Calculated properties

At the GGA-PBEsol level, Sc-site Pb in BaSc2Te4 (Cmcm, No. 63) (substitution level 1/8) (remark: doubtful: it relaxed to a cell whose proportions differ from the given one's by over 8%) shows a substitution energy of 2.9 eV.
According to r2SCAN meta-GGA, the (100) surface of BaAg2AlSe4 (I222) (10.4 Å film) (remark: doubtful: a label or description may not fit the structure that was computed) has a work function of 5.7 eV.